We ran r2SCAN+U shifted to the HSE06 gap on V2Dy5O12 (P-1) and found that its refractive index in the long-wavelength limit is 2.27, its ε∞ is 5.14, its optical constant n at 589 nm is 1.91, its Δn (long-wavelength limit) is 0.401, its optical birefringence at 589 nm is 1.623 and its threshold energy for direct absorption of 1 per micrometer is 1.77 eV. When FeBaF5 (C2/c) is calculated with r2SCAN+U shifted to the HSE06 gap, the refractive index in the long-wavelength limit is 1.55, the ε∞ is 2.39, the optical constant n at 589 nm is 1.56, the Δn (long-wavelength limit) is 0.016, the optical birefringence at 589 nm is 0.019 and the Vd is 50. We ran r2SCAN shifted to the HSE06 gap on Pb2CsIF4 (P4/mmm) and found that its refractive index in the long-wavelength limit is 1.96, its ε∞ is 3.83, its optical constant n at 589 nm is 2.03, its Δn (long-wavelength limit) is 0.078, its optical birefringence at 589 nm is 0.099 and its Vd is 17. We ran r2SCAN+rVV10 shifted to the HSE06 gap on GaInNa2Br4 (P2/m) and found that its refractive index in the long-wavelength limit is 2.05, its ε∞ is 4.20, its optical constant n at 589 nm is 2.15, its Δn (long-wavelength limit) is 0.063, its optical birefringence at 589 nm is 0.074 and its Vd is 14. We ran r2SCAN+rVV10 shifted to the HSE06 gap on ordered Mg0.5Zn0.5Se (Pna21) and found that its refractive index in the long-wavelength limit is 2.26, its ε∞ is 5.12, its optical constant n at 589 nm is 2.37, its Δn (long-wavelength limit) is 0.017, its optical birefringence at 589 nm is 0.020 and its Vd is 15. When chalcopyrite copper gallium ditelluride is calculated with r2SCAN+rVV10 shifted to the HSE06 gap, the refractive index in the long-wavelength limit is 3.19, the ε∞ is 10.2, the optical constant n at 589 nm is 4.07, the Δn (long-wavelength limit) is 0.017, the optical birefringence at 589 nm is 0.023 and the threshold energy for direct absorption of 1 per micrometer is 1.45 eV. Experimentally, it has a refractive index of 2.83 (at 2480 nm) and an electronic permittivity of 8 (chalcopyrite, from refractive index squared). We ran r2SCAN shifted to the HSE06 gap with spin–orbit coupling on Bi2Ca3Li3Sb (P-62m) and found that its refractive index in the long-wavelength limit is 3.16, its ε∞ is 10.0, its optical constant n at 589 nm is 4.31, its Δn (long-wavelength limit) is 0.014, its optical birefringence at 589 nm is 0.958 and its threshold energy for direct absorption of 1 per micrometer is 1.14 eV. When K3TeS2 (P-62m) is calculated with r2SCAN+rVV10 shifted to the HSE06 gap, the refractive index in the long-wavelength limit is 2.02, the ε∞ is 4.07, the optical constant n at 589 nm is 2.28, the Δn (long-wavelength limit) is 0.669, the optical birefringence at 589 nm is 1.164 and the threshold energy for direct absorption of 1 per micrometer is 2.66 eV. We ran r2SCAN+rVV10 shifted to the HSE06 gap on C28H18N4O4S4 (P-1) and found that its refractive index in the long-wavelength limit is 1.87, its ε∞ is 3.50, its optical constant n at 589 nm is 2.04, its Δn (long-wavelength limit) is 0.249, its optical birefringence at 589 nm is 0.290 and its threshold energy for direct absorption of 1 per micrometer is 2.07 eV. We ran r2SCAN shifted to the HSE06 gap on Ba3Y2H2O5 (Imm2) and found that its refractive index in the long-wavelength limit is 1.91, its ε∞ is 3.63, its optical constant n at 589 nm is 1.95, its Δn (long-wavelength limit) is 0.011, its optical birefringence at 589 nm is 0.013 and its Vd is 30. We ran r2SCAN+rVV10 shifted to the HSE06 gap on ZrHTeBr (R3m) and found that its refractive index in the long-wavelength limit is 2.95, its ε∞ is 8.69, its optical constant n at 589 nm is 3.46, its Δn (long-wavelength limit) is 0.321, its optical birefringence at 589 nm is 0.657 and its threshold energy for direct absorption of 1 per micrometer is 2.44 eV. When Ca2SeAt2 (R-3m) is calculated with r2SCAN+rVV10 shifted to the HSE06 gap, the refractive index in the long-wavelength limit is 2.18, the ε∞ is 4.77, the optical constant n at 589 nm is 2.29, the Δn (long-wavelength limit) is 0.004, the optical birefringence at 589 nm is 0.003 and the Vd is 15.